DFT results

arsenic vacancy with an added hydrogen atom near the interface of Al2O3 deposited on cation-terminated In0.5Ga0.5As(001), 2.0 Å inside In0.5Ga0.5As from interface 1, the cation-terminated top In0.5Ga0.5As (001) surface capped by Al2O3
functional: HISS
remark: one site in one model; shallow levels aren't counted; the passivant doesn't stay bonded at the defect; includes a wider rearrangement of the stack; its depth differs with its charge
lowest-energy charge state with the Fermi level at the In0.5Ga0.5As valence band edge: 4 e
thermodynamically stable charge state at EF = E_CBM in In0.5Ga0.5As: 0.00 e